Calculated properties

- gaseous Ru(C6H6)(chd), name: (benzene)(1,3-cyclohexadiene)ruthenium: binary-encounter-Bethe (BEB) theory on G0W0 levels//ωB97X-D3(BJ) (remark: not checked against measurements) total electron impact ionisation cross-section at 50 eV 37.8 Å², total electron impact ionisation cross-section at 70 eV 39.3 Å², total electron impact ionisation cross-section at 100 eV 37.8 Å², total electron impact ionisation cross-section at 200 eV 29.6 Å², total electron impact ionisation cross-section at 500 eV 17.2 Å², total electron impact ionisation cross-section at 1000 eV 10.4 Å²